When L21 AlCo2Mn (ε_biax = +1.6% in the (001) plane) is calculated with HSE, the D(E) averaged from about 0.2 eV below to about 0.2 eV above E_F is 0.377 states/eV per atom, the spin polarization around the Fermi energy is -30.90 % and the largest single-site spin moment (m_max) is 4.000 μ_B.
We ran HSE on tetragonal YSm2Mg (#99) and found that its net spin moment is 3.65 μB/atom.
When trigonal Si2SeS3 (#164) is calculated with rVV10, the average volume per atom is 19.6 Å³/atom.
We ran PET-OMat-S (machine-learned potential) on orthorhombic Cu2GeSTe2 (#44) (+3% strain along the [001] axis, no transverse cell relaxation) (remark: without LO-TO splitting) and found that its highest phonon wavenumber at q = 0 (without LO–TO splitting) is 256 cm^-1.
When tetragonal Ag2Co2Ba4CN (#139) is calculated with GGA-PBEsol (remark: doubtful: the cell and its end members may not have kept one structure), the ΔE_mix vs. P4/mmm Ba2CoAgN and P4/mmm Ba2CoAgC is -11.81 meV atom⁻¹.
We ran HSE on tetragonal Pd2BaP4 (#139) and found that its D(E) averaged from about 0.2 eV below to about 0.2 eV above E_F is 0.183 states/eV per atom.
When monoclinic GaAl2Zn6V3 (#12) (under an applied pressure of 4 GPa) is calculated with BEEF-vdW, the D(E) averaged from about 0.4 eV below to about 0.4 eV above E_F is 0.404 states/eV per atom.
We ran SCAN on CuAgAl2Se4 (I-4) (remark: doubtful: it includes the strain energy of another functional's geometry) and found that its E_form is -0.70 eV atom⁻¹.
When InGaAlSb3 (Pmm2) is calculated with PET-OMat-S (machine-learned potential), the average volume per atom is 32.2 Å³/atom.
We ran r²SCAN on Be3Zn3Se5Te (P3m1) (remark: without LO-TO splitting) and found that its highest phonon wavenumber at q = 0 (without LO–TO splitting) is 544 cm^-1.
We ran HSE on trigonal Zn2CdMgS4 (#156) and found that its calculated energy band gap is 2.84 eV.
We ran HSE on monoclinic Ga2La2TeSe3 (#6) and found that its calculated energy band gap is 0.85 eV.
We ran r²SCAN on orthorhombic TaSr2RbO5 (#71) (remark: without LO-TO splitting) and found that its highest phonon wavenumber at q = 0 (without LO–TO splitting) is 708 cm^-1.
We ran rVV10 on SnPtSSe3 (P3m1) and found that its minimum optical phonon frequency ω_min at the Γ point (imaginary modes negative) is 28.77 cm^-1.
When Ti4SnC2Se (P-6m2) is calculated with HSE, the E_form is -1.03 eV atom⁻¹.
We ran LDA on monoclinic N2S3O2 (#15) (under an applied pressure of 2 GPa) and found that its calculated smallest valence-to-conduction band gap at the same k-point is 1.324 eV.
When Nb2RuCu (P4/mmm) is calculated with HISS, the calculated energy band gap is 0.00 eV.
We ran r2SCAN+D3(BJ) on rhombohedral Al2RaBr6 (#146) (constrained to the RaGa2Br6 lattice) and found that its calculated energy band gap is 3.81 eV.
When tetragonal GaInCa2N2 (#99) is calculated with r2SCAN+SOC, the D(E) averaged from about 0.2 eV below to about 0.2 eV above E_F is 0.131 states/eV per atom.
We ran GGA-PBEsol on trigonal Pb2Ag2ScCa (#164) and found that its bulk modulus B_0 is 54 GPa.
When cubic GaIrGe (#216) is calculated with RPA@r2SCAN, the E_form is -0.24 eV atom⁻¹.
When trigonal TiSi4C5 (#156) is calculated with r²SCAN, the E_form is -0.29 eV atom⁻¹.
When orthorhombic Hf4BN (#65) is calculated with rev-vdW-DF2 (remark: doubtful: it includes the strain energy of another functional's geometry), the E_form is -0.83 eV atom⁻¹.
When rhombohedral BeRbK3P2 (#160) is calculated with SevenNet-l3i5+D3(BJ) (machine-learned potential), the E_form is -0.39 eV atom⁻¹.
We ran r²SCAN on tetragonal SnCu6W (#123) and found that its average volume per atom is 13.4 Å³/atom.
We ran GGA-PBEsol on NiAs-type CuSn and found that its bulk modulus B_0 is 92 GPa.
We ran HSE on rhombohedral Sn2RbCsO3 (#166) (ε_biax = -2.4% in the (10-10) plane) and found that its minimum optical phonon frequency ω_min at the Γ point (imaginary modes negative) is 49.33 cm^-1.
When GaAlAs2 (P3m1) (+1.5% biaxial strain in the (0001) plane) is calculated with r²SCAN, the average volume per atom is 23.4 Å³/atom.
We ran evGW0@PBEsol on monoclinic In2Cu2SO3 (#8) and found that its calculated energy band gap is 1.06 eV.
We ran GGA-PBEsol on hexagonal Co2Si (#189) (constrained to the Pd2Si lattice) and found that its minimum optical phonon frequency ω_min at the Γ point (imaginary modes negative) is -29.44 cm^-1.
When thortveitite-type Sc2Si2O7 is calculated with r²SCAN, the E_form is -3.48 eV atom⁻¹.
We ran HISS on tetragonal BiZn4CsAs2 (#123) (ε_[001] = +2%, uniaxial) and found that its average volume per atom is 25.8 Å³/atom.